Calculated properties

interstitial Ge in organosilicate glass (SiCOH) where methyl groups number one-third of the Si atoms, q = 0, average of the lowest-energy sites of the cells; r2SCAN+rVV10 on r2SCAN geometries (remark: not checked against measurements; the glass is a bond-switching model); solution energy (against bulk Ge) 2.01 eV; solution energy (against a free Ge atom) -2.05 eV
gaseous Si(OMe)3(Me-amd), name: (N,N'-dimethylacetamidinato)trimethoxysilane; binary-encounter-Bethe (BEB) theory on G0W0 levels//ωB97X-D3(BJ) (remark: not checked against measurements); total electron-impact ionization cross section at 70 eV 33.0 Å²; total electron-impact ionization cross section at 100 eV 32.6 Å²; total electron-impact ionization cross section at 200 eV 26.3 Å²; total electron-impact ionization cross section at 500 eV 15.6 Å²; total electron-impact ionization cross section at 1000 eV 9.52 Å²
HfO2 (Pca21), Y on Hf's site next to Zr on Hf's site, charge 0, spin 1/2, about C1 symmetry, nucleus: O with 2 Hf at 2.02 to 2.13 Å and 1 Y at 2.43 Å, 2.35 Å from the atom with the most spin; DD-PBE0 on HSE06 geometries (remark: the electron may be partly the host's own); isotropic ¹⁷O hyperfine coupling a -38.1 MHz; axial ¹⁷O hyperfine coupling b (A∥ = a + 2b) -58.2 MHz; quadrupole coupling eQVzz/h of ¹⁷O -5.97 MHz; net spin on the atom (in its Voronoi cell) 0.362 electrons
amorphous gallium-zinc oxide (1:2 Ga:Zn), O atom (bonded to 4 Zn; 3.01 Å from the defect) at interstitial H (charge -1; as a hydroxyl; nearest metals Zn at 2.2 Å, Zn at 2.4 Å, Zn at 2.5 Å, Zn at 2.6 Å and Zn at 2.7 Å); LAK on r2SCAN geometries (remark: such values missed their lab check; a learned potential made the glass; metals trap two of the electrons, and in HSE06 such forms are almost never as stable as charge +1; includes a lasting rearrangement of the glass; the sign means little, as η is near 1); quadrupole coupling C_Q of ¹⁷O 1.82 MHz
cubic indium oxide, indium-site cadmium (Cd_{In}), In site with 6 O ligands, mean bond length 2.19 Å, net spin moment 1 μB when the charge is 0 and 0 μB when it is -1; DD-r2SCAN (remark: the host also self-traps holes; from an extrapolated curve; such barriers missed their lab check, and real ones can be far lower); classical capture barrier from the configuration-coordinate curves (hole capture at charge -1) 0.22 eV
indium phosphide (#216), tellurium on the phosphorus sublattice at the P-core 30° Shockley partial dislocation, Burgers vector 1/6⟨112⟩, line along ⟨110⟩, glide plane (111), core structure: glide set, with its core atoms paired along the line, one defect per 16.7 Å of line; HSE06 on r2SCAN geometries (remark: the same calculation in r2SCAN missed its lab check in Si; includes the potential of a charged line, which depends on the cell); binding energy to the dislocation (positive if they attract, Fermi level 0.55 eV above the valence band) 0.10 eV; binding energy to the dislocation (positive if they attract, Fermi level 1.29 eV above the valence band) 0.94 eV
4-atom Al cluster on TiN(111) terminated by a complete NH layer at the positions of the next N layer, not reacted with the substrate; RPBE (remark: the same calculation in r2SCAN+rVV10 missed its lab check; rests on an intact structure that is metastable against reacting with the surface; an idealized termination); energy of the heaped or upright form less the flat-lying form -0.75 eV
dimerized Ge(100) (2×1) fully covered by OH/H pairs, one per dimer, with the OH groups in line along one side of the row, Hf atom (in Cl3Hf; bonded to 3 Cl, and to 2 O of the surface) of reacted HfCl4 (split into Cl3HHfO (with OH from the slab, on O) and Cl (on Ge)), 0.78 nm⁻² coverage; PBEsol ΔSCF on r2SCAN+rVV10 geometries (remark: its lab check passed, but had no case like this; its calibration, in a metal, may not carry over; other products may be lower; less sure, as electrons probably drifted into a level that the hole pulls down; less sure for a transition metal in a compound); core-level Hf 4f7/2 binding energy (from the vacuum level of the adsorbate-free surface, calibrated to one measured line) 21.33 eV
BN (F-43m), interstitial W, neutral; r2SCAN + T-matrix and Boltzmann transport (remark: this method missed its lab check); lattice thermal conductivity at 300 K (1e17 defects/cm³) 802 W/(m K); lattice thermal conductivity at 300 K (1e18 defects/cm³) 729 W/(m K); lattice thermal conductivity at 300 K (1e19 defects/cm³) 464 W/(m K); lattice thermal conductivity at 300 K (1e20 defects/cm³) 147 W/(m K)
quartz (silica) (#154), lithium-boron pair (Li_{i}–B_{Si}), charge +1, spin 1/2, about C1 symmetry, nucleus: Si with 4 O at 1.59 to 1.67 Å, 1.67 Å from the atom with the most spin; HSE (remark: the isotropic part lacks core polarization); principal ²⁹Si hyperfine value (smallest in size) 32.7 MHz; principal ²⁹Si hyperfine value (middle in size) 34.9 MHz; principal ²⁹Si hyperfine value (largest in size) 35.8 MHz
β-Ga2O3 (C2/m), Ca on Ga's site next to a vacancy of O, charge +2, spin 1/2, on the Ga site with 4 O at a mean 1.84 Å and the O site with 3 Ga at a mean 1.91 Å, about C1 symmetry, nucleus: Ga with 6 O at 1.92 to 2.08 Å, 2.06 Å from the atom with the most spin; r2SCAN on HSE06 geometries (remark: the sign means little, as η is near 1); quadrupole coupling eQVzz/h of ⁶⁹Ga -11.6 MHz
amorphous gallium-zinc oxide (1:1 Ga:Zn), O atom (bonded to 1 Ga and 2 Zn at 1.81 to 2.00 Å), sample 6, generated by quenching, no defect introduced; r2SCAN with semicore states (remark: such values missed their lab check; a learned potential made the glass); quadrupole coupling C_Q of ¹⁷O -2.65 MHz